Simulation summary

CaHf2O5 in Cmcm, H substituting for O (next to 2 Ca and 2 Hf), 1 in 20
functional: DFT (PBE)
net spin moment of the cell: 1 μB
largest spin moment on one atom: 0.251 μB

ordered In$_{0.5}$Ga$_{0.5}$P in P3m1, neutral indium vacancy (site 1 of 2), 32-atom cell
functional: AM05
remark: doubtful: the moment doesn't fit the electron count, so bands are partly filled on this k-mesh
net spin moment of the cell: 0.890 μB
largest spin moment on one atom: 0.285 μB